Computed values

We ran PET-OMat-S (machine-learned potential) on Ni₂BiSb [Amm2, orthorhombic] and found that its energy of formation is -0.01 eV/atom. When Cu10AlIn [P-62m] (2 + 2 superlattice) is calculated with DFT-PBEsol, the energy of formation is -0.05 eV/atom. When WPtRhCo [Pma2, orthorhombic] (superlattice with a 2 + 2 repeat) is calculated with DFT-r2SCAN, the energy of formation is -0.15 eV/atom. When BaCaO4 [Cmme] (2 + 2 superlattice) is calculated with DFT-HSE06, the energy of formation is -1.90 eV/atom. We ran DFT-HSE06 on Nb₂Al₃Pt₃ [Pmmm, orthorhombic] (superlattice with a 1 + 1 repeat) and found that its energy of formation is -0.70 eV/atom. We ran DFT (LDA) on RuPtCoNi₂Al₃ [R3m, rhombohedral] (superlattice with a 1 + 1 repeat) (remark: doubtful: it includes the strain energy of another functional's geometry) and found that its energy of formation is -0.55 eV/atom. When La₂AgAuO₄ [P1̄, triclinic] (superlattice with a 1 + 1 repeat) is calculated with PBEsol+D3(BJ) (remark: doubtful: it includes the strain energy of another functional's geometry), the energy of formation is -2.14 eV/atom. When MoNi [Pmma, orthorhombic] is calculated with RPA@r2SCAN, the energy of formation is 0.01 eV/atom. We ran SevenNet-l3i5 (machine-learned potential) on HgGeBi2 [I-42d] and found that its energy of formation is 0.17 eV/atom. When TaN [P63/mmc] is calculated with r2SCAN-L (remark: doubtful: it includes the strain energy of another functional's geometry), the energy of formation is -1.19 eV/atom. Experimentally, TaN (hexagonal) has a formation enthalpy of -251 kJ/mol (298 K). We ran DFT (LDA) on Hf₂Ge [I4/mcm, tetragonal] and found that its energy of formation is -0.72 eV/atom. We ran DFT-PBEsol on AgGaSeS [Pmm2, orthorhombic] (superlattice with a 1 + 1 repeat) and found that its energy of formation is -0.43 eV/atom. When MgNbCo2 [Fm-3m] is calculated with DFT (LDA), the energy of formation is -0.10 eV/atom. When TiWCoCu [Pm] is calculated with DFT-r2SCAN (remark: doubtful), the energy of formation is 0.05 eV/atom. When HfTiInGa [P4mm] is calculated with r2SCAN+SOC, the energy of formation is -0.37 eV/atom. When Pd4Ag2AlGa [Pmmm] (2 + 2 superlattice) is calculated with SG4 (remark: doubtful: it includes the strain energy of another functional's geometry), the energy of formation is -0.53 eV/atom.